GGA-PBEsol predicts that chalcopyrite ZnSnAs2 in I-42d has a mass per unit volume of 5.526 g/cm³, a mean NN distance of 2.495 Å, an a-axis lattice constant of 5.845 Å, a c of 11.75 Å and a mean distance d_avg of the 4 nearest atoms from the As site of 2.538 Å. When it is measured, the density is 5.533 g/cm³ (X-ray) and a = 5.852 Å.
GGA-PBEsol gives cubic PTO a mass per unit volume of 8.345 g/cm³, a mean NN distance of 2.123 Å, an a-axis lattice constant of 3.921 Å and a mean distance d_avg of the 12 nearest atoms from the Pb site of 2.773 Å. Measurements on PbTiO3 (Pm-3m) find a = 3.961 Å (cubic perovskite). Measurements on PbTiO3 (P4mm) find a density of 7.78 g/cm³ (ceramic).
GGA-PBE gives La2MnFeO6 in Fm-3m, No. 225 (remark: doubtful) a mass per unit volume of 6.835 g/cm³, a mean NN distance of 2.085 Å, an a-axis lattice constant of 7.780 Å and a mean distance d_avg of the 6 nearest atoms from the Fe site of 1.980 Å.
GGA-PBEsol predicts that CSi3O8 in R3m has a mass per unit volume of 2.047 g/cm³, a mean NN distance of 1.500 Å, an a-axis lattice constant of 5.040 Å, a c of 24.82 Å and a mean distance d_avg of the 4 nearest atoms from the C site of 1.390 Å.
r²SCAN predicts that Au2ZnSiS4 in I-42m, No. 121 has a mass per unit volume of 6.252 g/cm³, a mean NN distance of 2.265 Å, an a-axis lattice constant of 5.288 Å, a c of 11.69 Å and a mean distance d_avg of the 4 nearest atoms from the Si site of 2.150 Å.
GGA-PBEsol gives GeBiSbS4 in I-4m2, No. 119 a mass per unit volume of 5.410 g/cm³, a mean NN distance of 2.689 Å, an a-axis lattice constant of 5.477 Å, a c of 10.88 Å and a mean first-shell distance ⟨R⟩ for the S site of 2.733 Å.
GGA-PBE gives Pt2PdCoSi4 in Pm, No. 6 a mass per unit volume of 9.684 g/cm³, a mean NN distance of 2.374 Å, an a-axis lattice constant of 5.459 Å, a lattice parameter b of 3.509 Å, a c of 5.978 Å and a β angle of the conventional unit cell of 90.48 °.
GGA-PBE gives NiPd in R-3m, No. 166 a mass per unit volume of 10.28 g/cm³, a mean NN distance of 2.629 Å, an a-axis lattice constant of 2.697 Å, a c of 12.71 Å and a mean distance d_avg of the 12 nearest atoms from the Ni site of 2.663 Å.
GGA-PBEsol predicts that S in Pmma has a mass per unit volume of 2.889 g/cm³, a mean NN distance of 2.324 Å, an a-axis lattice constant of 7.693 Å, a lattice parameter b of 2.444 Å, a c of 3.921 Å and a mean distance d_avg of the 6 nearest atoms from the S site of 2.672 Å. Experiment gives S (S8 molecular solid, Fddd) a density of 2.07 g/cm³ (298 K).
PBE+D3(BJ) predicts that CuSbPBr in P3m1 has a mass per unit volume of 5.709 g/cm³, a mean NN distance of 2.586 Å, an a-axis lattice constant of 3.789 Å, a c of 6.930 Å and a mean distance d_avg of the 3 nearest atoms from the Br site of 2.633 Å.
GGA-PBEsol gives KAgO in P63/mmc, No. 194 a mass per unit volume of 4.880 g/cm³, a mean NN distance of 2.520 Å, an a-axis lattice constant of 3.868 Å, a c of 8.562 Å and a mean distance d_avg of the 3 nearest atoms from the Ag site of 2.233 Å. Experiment gives KAgO (tetragonal, I-4) a density of 4.04 g/cm³ (X-ray density).
r²SCAN gives ZrMo3N4 in P-6m2 (P3m1 order with 6% unlike pairs) a mass per unit volume of 8.590 g/cm³, a mean NN distance of 2.191 Å, an a-axis lattice constant of 2.913 Å and a c of 22.90 Å.